Calculated properties

Ba4HfS6 in R-3c | r²SCAN+rVV10 | ⟨V_Bader⟩(Ba) 27.1 Å³ | ⟨V_Bader⟩(Hf) 12.3 Å³ | ⟨V_Bader⟩(S) 31.6 Å³
trigonal In2Hf8C3N3 in P-3m1 | DFT-r2SCAN | ⟨V_Bader⟩(Hf) 12.8 Å³ | ⟨V_Bader⟩(In) 26.6 Å³ | ⟨V_Bader⟩(C) 13.8 Å³ | ⟨V_Bader⟩(N) 12.3 Å³
BaNiPaSe4 in P21/m | r²SCAN+rVV10 | ⟨V_Bader⟩(Ba) 26.2 Å³ | ⟨V_Bader⟩(Ni) 12.9 Å³ | ⟨V_Bader⟩(Pa) 20.0 Å³ | ⟨V_Bader⟩(Se) 28.0 Å³
monoclinic MgRb2P2Se6 in P21/c | r²SCAN+rVV10 | ⟨V_Bader⟩(Rb) 29.0 Å³ | ⟨V_Bader⟩(Mg) 6.2 Å³ | ⟨V_Bader⟩(P) 14.7 Å³ | ⟨V_Bader⟩(Se) 36.8 Å³
orthorhombic FeLu2B6 in Pbam | DFT-r2SCAN | ⟨V_Bader⟩(Lu) 11.7 Å³ | ⟨V_Bader⟩(Fe) 10.2 Å³ | ⟨V_Bader⟩(B) 8.9 Å³
rhombohedral GaPd6La2 in R-3m | DFT-r2SCAN | ⟨V_Bader⟩(La) 20.3 Å³ | ⟨V_Bader⟩(Pd) 19.6 Å³ | ⟨V_Bader⟩(Ga) 13.5 Å³
cubic AlZrCo2 in Fm-3m | DFT-r2SCAN | ⟨V_Bader⟩(Co) 17.2 Å³ | ⟨V_Bader⟩(Zr) 12.8 Å³ | ⟨V_Bader⟩(Al) 9.0 Å³
triclinic C12H32Au2Cl8N2O6 in P-1 | r²SCAN+rVV10 | ⟨V_Bader⟩(N) 10.4 Å³ | ⟨V_Bader⟩(H) 5.3 Å³ | ⟨V_Bader⟩(Au) 21.2 Å³ | ⟨V_Bader⟩(C) 7.4 Å³ | ⟨V_Bader⟩(O) 14.8 Å³ | ⟨V_Bader⟩(Cl) 30.7 Å³
tetragonal Mg2ScLa5 in I4/mmm | DFT-r2SCAN | ⟨V_Bader⟩(La) 34.2 Å³ | ⟨V_Bader⟩(Sc) 32.2 Å³ | ⟨V_Bader⟩(Mg) 29.5 Å³
cubic TmSb in Fm-3m | r²SCAN+rVV10 | ⟨V_Bader⟩(Tm) 16.8 Å³ | ⟨V_Bader⟩(Sb) 39.5 Å³
SrW2Si2C in P4/mmm | DFT-r2SCAN | ⟨V_Bader⟩(Sr) 16.6 Å³ | ⟨V_Bader⟩(W) 16.2 Å³ | ⟨V_Bader⟩(Si) 19.3 Å³ | ⟨V_Bader⟩(C) 11.5 Å³
C16H12N2 in P21/c | r²SCAN+rVV10 | ⟨V_Bader⟩(C) 9.5 Å³ | ⟨V_Bader⟩(H) 6.3 Å³ | ⟨V_Bader⟩(N) 16.3 Å³
trigonal LuEu2S3 in P-3m1 | DFT-r2SCAN | ⟨V_Bader⟩(Eu) 19.4 Å³ | ⟨V_Bader⟩(Lu) 14.7 Å³ | ⟨V_Bader⟩(S) 27.9 Å³
trigonal Ba2K14O9 in P-3 | DFT-r2SCAN | ⟨V_Bader⟩(K) 21.9 Å³ | ⟨V_Bader⟩(Ba) 28.8 Å³ | ⟨V_Bader⟩(O) 22.8 Å³
Ca2Rh3Si5 in C2/c | DFT-r2SCAN | ⟨V_Bader⟩(Ca) 12.4 Å³ | ⟨V_Bader⟩(Rh) 20.5 Å³ | ⟨V_Bader⟩(Si) 15.6 Å³
K3TmY2S6 in C2/m | r²SCAN+rVV10 | ⟨V_Bader⟩(K) 20.5 Å³ | ⟨V_Bader⟩(Tm) 14.5 Å³ | ⟨V_Bader⟩(Y) 14.5 Å³ | ⟨V_Bader⟩(S) 32.9 Å³
orthorhombic RuLa3 in Cmcm | DFT-r2SCAN | ⟨V_Bader⟩(La) 31.9 Å³ | ⟨V_Bader⟩(Ru) 30.9 Å³
monoclinic Au2RbF7 in C2/c | DFT-r2SCAN | ⟨V_Bader⟩(Rb) 27.0 Å³ | ⟨V_Bader⟩(Au) 17.9 Å³ | ⟨V_Bader⟩(F) 15.6 Å³
orthorhombic MgNa2Cl4 in Pbam | DFT-r2SCAN | ⟨V_Bader⟩(Na) 9.5 Å³ | ⟨V_Bader⟩(Mg) 5.6 Å³ | ⟨V_Bader⟩(Cl) 32.2 Å³
TiFeCoAl in F-43m | DFT-r2SCAN | ⟨V_Bader⟩(Ti) 8.9 Å³ | ⟨V_Bader⟩(Fe) 16.3 Å³ | ⟨V_Bader⟩(Co) 16.9 Å³ | ⟨V_Bader⟩(Al) 5.7 Å³
monoclinic Al5Au7 in C2/m | DFT-r2SCAN | ⟨V_Bader⟩(Au) 23.7 Å³ | ⟨V_Bader⟩(Al) 7.0 Å³
triclinic PbFe2P4O14 in P-1 | r²SCAN+U | ⟨V_Bader⟩(Pb) 22.8 Å³ | ⟨V_Bader⟩(Fe) 7.4 Å³ | ⟨V_Bader⟩(P) 2.8 Å³ | ⟨V_Bader⟩(O) 15.1 Å³
BaSr3Zn in C2/m | DFT-r2SCAN | ⟨V_Bader⟩(Ba) 47.2 Å³ | ⟨V_Bader⟩(Sr) 43.3 Å³ | ⟨V_Bader⟩(Zn) 65.9 Å³
orthorhombic Y4GeTe3 in Cmmm | r²SCAN+rVV10 | ⟨V_Bader⟩(Y) 16.9 Å³ | ⟨V_Bader⟩(Ge) 36.1 Å³ | ⟨V_Bader⟩(Te) 40.7 Å³
monoclinic Pd2Fe2ZrHf2As4 in Pm | DFT-r2SCAN | ⟨V_Bader⟩(Hf) 13.9 Å³ | ⟨V_Bader⟩(Zr) 13.8 Å³ | ⟨V_Bader⟩(Fe) 12.7 Å³ | ⟨V_Bader⟩(Pd) 18.5 Å³ | ⟨V_Bader⟩(As) 21.7 Å³
ScMn2Pd5 in I4/mmm | DFT-r2SCAN | ⟨V_Bader⟩(Sc) 10.1 Å³ | ⟨V_Bader⟩(Mn) 11.2 Å³ | ⟨V_Bader⟩(Pd) 17.9 Å³
orthorhombic CaNaF3 in Pnma | DFT-r2SCAN | ⟨V_Bader⟩(Na) 8.8 Å³ | ⟨V_Bader⟩(Ca) 11.5 Å³ | ⟨V_Bader⟩(F) 17.0 Å³
orthorhombic BiSr2SbS5 in Cmc21 | r²SCAN+rVV10 | ⟨V_Bader⟩(Sr) 19.5 Å³ | ⟨V_Bader⟩(Bi) 22.1 Å³ | ⟨V_Bader⟩(Sb) 22.5 Å³ | ⟨V_Bader⟩(S) 29.7 Å³
tetragonal IrFe2Si in P4mm | DFT-r2SCAN | ⟨V_Bader⟩(Fe) 10.5 Å³ | ⟨V_Bader⟩(Ir) 17.8 Å³ | ⟨V_Bader⟩(Si) 9.6 Å³
YRuO4 in P21/c | DFT-r2SCAN | ⟨V_Bader⟩(Y) 12.2 Å³ | ⟨V_Bader⟩(Ru) 9.9 Å³ | ⟨V_Bader⟩(O) 12.4 Å³
orthorhombic In9Ir4La11 in Cmmm | DFT-r2SCAN | ⟨V_Bader⟩(La) 24.3 Å³ | ⟨V_Bader⟩(Ir) 27.9 Å³ | ⟨V_Bader⟩(In) 32.3 Å³
monoclinic EuCm3(PO4)4 in Cm | DFT-r2SCAN | ⟨V_Bader⟩(Eu) 14.6 Å³ | average Bader volume of Cm 16.3 Å³ | ⟨V_Bader⟩(P) 2.8 Å³ | ⟨V_Bader⟩(O) 14.6 Å³